## amorphous Al2O3 with 7.2 F per nm², reaction F* + SiMe3(NMe2) → NMe2* + SiMe3F (SiMe3(NMe2) = (dimethylamino)trimethylsilane), 1.11 nm² cell
r2SCAN+rVV10 results
remark: one patch of a glass that a learned potential made; other bonds change too; the slab has a lower form
Si–F separation at the saddle point for the bond that forms: 1.86 angstrom
N–Al separation at the saddle point for the bond that forms: 1.85 angstrom
Si–N separation at the saddle point for the bond that breaks: 2.51 angstrom
F–Al separation at the saddle point for the bond that breaks: 1.79 angstrom
minimum possible magnitude of the transition state's imaginary frequency: 130 1/cm
zero-point energy of the transition state less that of the separated reactants: 0.08 eV

## normally bonded Si-Si pair near the interface between SiO2 and the (001) face of Si0.5Ge0.5 constrained to the Si in-plane lattice parameter, 1.6 Å into the Si0.5Ge0.5 from interface 1, at a site bonded to 1 Ge + 1 O + 2 Si
HISS results
remark: one site in one model; one charge is only metastable; the same calculation in HSE06 missed its lab check
defect transition level (+1/0) above EV of Si0.5Ge0.5: -1.30 eV

## amorphous mixed oxide of indium, gallium and zinc in the atomic proportions 5:1:6, O atom (bonded to 3 In; 2.97 Å from the defect) at interstitial H (charge -1; as a hydroxyl; nearest metals Zn at 2.3 Å, In at 2.6 Å, In at 2.8 Å, Zn at 2.9 Å and In at 2.9 Å)
r²SCAN results
remark: such values missed their lab check; a learned potential made the glass; it may ionize in a larger cell; metals trap two of the electrons, and in HSE06 such forms are almost never as stable as charge +1
C_Q (e²qQ/h) of ¹⁷O: 3.11 MHz
asymmetry parameter of the nuclear quadrupole interaction: 0.44

## clean Mo(110), reaction MoCl5 → MoCl4* + Cl* at a full inhibitor layer of pinacolborane (bound by HBpin → BC6H12O2* + ½ H2; 2.6 per nm²), A = 1.54 nm² per cell
rev-vdW-DF2//r2SCAN+rVV10 results
remark: not checked against measurements; a product has no bond to the surface, and might desorb
final-state energy with products adsorbed, relative to reactants at infinite separation: -1.78 eV

## polar orthorhombic (Pca2_1) Hf0.5Zr0.5O2, La on 12.5% of cation sites, Si on 6.25% of cation sites, compensating O vacancies on 3.12% of O sites, cell and ions relaxed to zero stress, single Hf13Zr13La4Si2O62 SQS cell, single-domain state, 1 along the long axis, 3 along P measured from the fluorite phase
HSE results
remark: not checked against measurements; the polar phase is strongly distorted
stiffness tensor element c44: 57 GPa
stiffness tensor element c55: 47 GPa
stiffness tensor element c66: 54 GPa

## Al(CH3)3 adsorbed on the Al/Rh termination of RhAl(110)
rev-vdW-DF2 results
remark: this method missed its lab check on binding energies
adsorption Gibbs free energy ΔG_ads(T, p) at T = 200 °C and p = 10 Pa, harmonic approximation: -0.10 eV
adsorption Gibbs free energy ΔG_ads(T, p) at T = 300 °C and p = 10 Pa, harmonic approximation: 0.17 eV
adsorption Gibbs free energy ΔG_ads(T, p) at T = 400 °C and p = 10 Pa, harmonic approximation: 0.44 eV

## WCoB in Pnma, No. 62, at the r2SCAN equilibrium geometry, lattice constants ordered b < a < c
r²SCAN results
ballistic conductance per unit area across the (111) plane: 0.219 ×10¹⁵ S/m²

## 3C-silicon carbide in F-43m, No. 216, lead atom occupying a carbon lattice site
DD-RSH-CAM results
ZPL position for hole capture by a center of charge 0: 1.28 eV
relaxation energy E_rel (hole capture, initial charge 0): 0.36 eV
average phonon energy for hole capture in charge state 0: 78 meV
S (Huang–Rhys, lower bound) for h⁺ capture at q = 0: 4.5
classical barrier height Eb for nonradiative h⁺ capture at q = 0: 0.60 eV
luminescence band maximum for radiative capture of a hole by the defect with charge 0: 0.92 eV

## rutile TiO2 with 1 Al for Ti and 1 V for Ti in 16 formula units, lowest arrangement found, stress-free, space group Cm, the ideal rutile cell's axes a ≤ b, single domain at 0 K and fixed strain
GGA-PBEsol results
remark: the same calculation in r2SCAN+rVV10 missed its lab check; the cell is polar, so this may be a frozen ferroelectric's response; undoped rutile TiO2 comes out much too soft
average static dielectric constant: 219
static dielectric constant ε0 in the a direction: 182
zero-frequency dielectric constant for E ∥ b: 182
static permittivity εc: 293

## RuH2(PF3)4* + H* -> RuH(PF3)4* + H2* on Ru (0001)
harmonic transition-state theory on rev-vdW-DF2 results
remark: this method missed its lab check on barriers; a bond is so stretched that an adsorbate may be little more than its pieces; only an estimate, as no saddle converged
log₁₀(k_−1/s⁻¹), reverse step, per site with θ = 1 for each reacting adsorbate, T = 300 °C: 2.6

## surface-hydroxylated m-ZrO2(-111) (4.5 OH_br/nm²), O atom (in C5H7O2; bonded to C, and to Zr of the surface) of reacted acetylacetone (enol) (split into C5H7O2 (on Zr) and H (on O)), surface coverage 0.75 nm⁻²
PBEsol ΔSCF on r2SCAN+rVV10 geometries results
remark: not checked against measurements; other products may be lower
core-level shift (CLS) of O 1s with respect to O bound to C in the free acetylacetone molecule: -1.03 eV

## an isolated pair of neutral Sc and Xe atoms, lowest electronic state found, relative to the separate atoms
scalar-relativistic ωB97M-V results
remark: not checked against measurements
energy relative to the separated atoms at R = 1.2 Å: 92.10 eV
energy relative to the separated atoms at R = 1.3 Å: 65.57 eV
energy relative to the separated atoms at R = 1.4 Å: 47.11 eV
energy relative to the separated atoms at R = 1.5 Å: 33.55 eV
energy relative to the separated atoms at R = 1.6 Å: 24.01 eV
energy relative to the separated atoms at R = 1.8 Å: 12.41 eV

## elementary step Ta(NH2)Br(ad) → TaBr(ad) + NH2(ad) on ε-TaN(10-11) terminated by N atoms
rev-vdW-DF2 results
transition-state Ta–N bond length for the bond being broken: 3.13 angstrom
magnitude of the imaginary vibrational wavenumber at the saddle point, slab kept rigid: 113 1/cm
net adsorbate charge at the transition state from Bader analysis: 0.22 e
zero-point energy contribution to the forward activation barrier: -0.03 eV

## hafnium oxide in Pca21, No. 29, hafnium vacancy, charge -1, spin 1/2, about C1 symmetry, nucleus: O with 1 O at 1.32 Å and 1 Hf at 2.40 Å, part of the defect and with the most spin
r2SCAN on HSE06 geometries results
remark: the state is in doubt; the electron may be partly the host's own; in a test radical the isotropic part was over 25% off the all-electron value
Fermi contact hyperfine coupling a_iso of ¹⁷O: -83.6 MHz
axial component of the ¹⁷O hyperfine tensor, (A∥ − A_iso)/2: -101 MHz

## HZO in P-1, No. 2, bromine atom occupying an oxygen lattice site, at the 2i position of the ordered alloy, a site surrounded by 1 Hf, 2 Zr and 1 O atoms at 2.20 Å on average
r2SCAN with HSE06 band edges + a polaron self-interaction correction results
remark: this method missed its lab check on levels
ZPL position for hole capture by a center of charge 0: 4.60 eV
relaxation energy E_rel (hole capture, initial charge 0): 0.76 eV
average phonon energy for hole capture in charge state 0: 65 meV
S (Huang–Rhys, lower bound) for h⁺ capture at q = 0: 11.7
classical barrier height Eb for nonradiative h⁺ capture at q = 0: 4.89 eV
PL FWHM (300 K, hole capture, initial charge 0): 0.56 eV

## Si-Ge hydrolysis step in acidic wet etching of SiGe (modeled by the Si(GeH3)(OH)2-GeH3 cluster) with aqueous H3O⁺, plus 3 explicit H2O, etchant conc. 1 M, proceeding associatively on a path other than the lowest found
ωB97M-V/SMD//B3LYP-D4 results
remark: this method missed its lab check; a structure keeps a stray imaginary mode; probably too high, as the hydronium must stay beside the bond; ωB97M-V's barriers for Ge and SiGe are far above those from measured etch rates
ΔG‡ at 25 °C (maximum rise in G from the reactants or any prior minimum): 132.7 kJ mol⁻¹